Computed values

compound; symmetry; method; result
LaAgSi; No. 194; r2SCAN meta-GGA; "Bader partial charge averaged over La sites 1.60 e; Bader partial charge averaged over Ag sites -0.65 e; Bader partial charge averaged over Si sites -0.95 e"
BiNi₄O₈; No. 148; r2SCAN+U; "Bader partial charge averaged over Bi sites 2.50 e; Bader partial charge averaged over Ni sites 1.42 e; Bader partial charge averaged over O sites -1.02 e"
GaTi₄N₃; No. 194; r2SCAN meta-GGA; "Bader partial charge averaged over Ga sites -0.98 e; Bader partial charge averaged over Ti sites 1.63 e; Bader partial charge averaged over N sites -1.85 e"
MoMn3Ni12; P4/mmm; r2SCAN meta-GGA; "Bader partial charge averaged over Mo sites 0.77 e; Bader partial charge averaged over Mn sites 0.69 e; Bader partial charge averaged over Ni sites -0.24 e"
BiOF; No. 14; r2SCAN meta-GGA; "Bader partial charge averaged over Bi sites 2.07 e; Bader partial charge averaged over O sites -1.25 e; Bader partial charge averaged over F sites -0.81 e"
Au(O₂)F; No. 20; r2SCAN+rVV10; "Bader partial charge averaged over Au sites 1.19 e; Bader partial charge averaged over O sites -0.29 e; Bader partial charge averaged over F sites -0.61 e"
beta-Ag₂HgI₄; -; r2SCAN+rVV10; "Bader partial charge averaged over Ag sites 0.33 e; Bader partial charge averaged over Hg sites 0.44 e; Bader partial charge averaged over I sites -0.27 e"
Hf₂TiNi₂; No. 71; r2SCAN meta-GGA; "Bader partial charge averaged over Hf sites 1.26 e; Bader partial charge averaged over Ti sites 0.87 e; Bader partial charge averaged over Ni sites -1.69 e"
Mg₂Cr₃VS₈; No. 166; r2SCAN meta-GGA; "Bader partial charge averaged over Mg sites 1.67 e; Bader partial charge averaged over Cr sites 1.43 e; Bader partial charge averaged over V sites 1.57 e; Bader partial charge averaged over S sites -1.15 e"
SrAgCuSe₂; No. 12; r2SCAN meta-GGA; "Bader partial charge averaged over Ag sites 0.28 e; Bader partial charge averaged over Sr sites 1.50 e; Bader partial charge averaged over Cu sites 0.26 e; Bader partial charge averaged over Se sites -1.02 e"
LiCaBiF₆; No. 163; r2SCAN meta-GGA; "Bader partial charge averaged over Li sites 0.92 e; Bader partial charge averaged over Ca sites 1.68 e; Bader partial charge averaged over Bi sites 2.27 e; Bader partial charge averaged over F sites -0.81 e"
K₂PtTeS; No. 44; r2SCAN+rVV10; "Bader partial charge averaged over K sites 0.79 e; Bader partial charge averaged over Pt sites -0.25 e; Bader partial charge averaged over Te sites -0.47 e; Bader partial charge averaged over S sites -0.86 e"
ordered Mg₀.₅Zn₀.₅Au; No. 225; r2SCAN meta-GGA; "Bader partial charge averaged over Mg sites 1.64 e; Bader partial charge averaged over Au sites -1.07 e; Bader partial charge averaged over Zn sites 0.50 e"
C₆Cl₁₀; No. 14; r2SCAN+rVV10; "Bader partial charge averaged over C sites 0.25 e; Bader partial charge averaged over Cl sites -0.15 e"
CaAu₂Zn₃; No. 191; r2SCAN meta-GGA; "Bader partial charge averaged over Ca sites 1.46 e; Bader partial charge averaged over Au sites -1.06 e; Bader partial charge averaged over Zn sites 0.22 e"
Ca2Pt3CuGe4; P-4m2; r2SCAN meta-GGA; "Bader partial charge averaged over Ca sites 1.45 e; Bader partial charge averaged over Pt sites -1.23 e; Bader partial charge averaged over Cu sites -0.05 e; Bader partial charge averaged over Ge sites 0.21 e"
Ca₃Ir₂In₃; No. 62; r2SCAN meta-GGA; "Bader partial charge averaged over Ca sites 1.38 e; Bader partial charge averaged over Ir sites -1.80 e; Bader partial charge averaged over In sites -0.18 e"
BaIr4Bi12; Im-3; r2SCAN+rVV10; "Bader partial charge averaged over Ba sites 1.24 e; Bader partial charge averaged over Ir sites -0.85 e; Bader partial charge averaged over Bi sites 0.18 e"
BaMgAlGe₂; No. 119; r2SCAN meta-GGA; "Bader partial charge averaged over Ba sites 1.25 e; Bader partial charge averaged over Mg sites 1.55 e; Bader partial charge averaged over Al sites 1.06 e; Bader partial charge averaged over Ge sites -1.93 e"
Mn₃InSb₅; No. 191; r2SCAN meta-GGA; "Bader partial charge averaged over Mn sites 0.36 e; Bader partial charge averaged over In sites 0.47 e; Bader partial charge averaged over Sb sites -0.31 e"
Y₄GaSe₃; No. 221; r2SCAN meta-GGA; "Bader partial charge averaged over Y sites 1.69 e; Bader partial charge averaged over Ga sites -1.94 e; Bader partial charge averaged over Se sites -1.60 e"
CoPtAl₂; No. 123; r2SCAN meta-GGA; "Bader partial charge averaged over Co sites -1.87 e; Bader partial charge averaged over Pt sites -2.17 e; Bader partial charge averaged over Al sites 2.02 e"
ZnGa₃Al₁₂; No. 123; r2SCAN meta-GGA; "Bader partial charge averaged over Zn sites -0.61 e; Bader partial charge averaged over Ga sites -0.89 e; Bader partial charge averaged over Al sites 0.27 e"
Cd₂PtBr₈; No. 12; r2SCAN+rVV10; "Bader partial charge averaged over Cd sites 1.04 e; Bader partial charge averaged over Pt sites 0.64 e; Bader partial charge averaged over Br sites -0.34 e"